Calculated properties

Compound, Space group, Functional, Remark, Lead of the best antiparallel order over parallel spins by the RPA [meV per magnetic atom]
tetragonal CoBa2Ge2O7, No. 113, derived from the RPA on the spins' coupling (on r²SCAN+U's orbitals), too small to rank the orders, 2
CoC4H2O4·3H2O, Cc, derived from the RPA on the spins' coupling (on r²SCAN+U's orbitals), too small to rank the orders, -0.1
Ag2Mn2Fe(PO4)3, C2, derived from the RPA on the spins' coupling (on r²SCAN+U's orbitals), -, 9.3
orthorhombic CoHPO3·H2O, No. 29, derived from the RPA on the spins' coupling (on r²SCAN+U's orbitals), too small to rank the orders, 0.0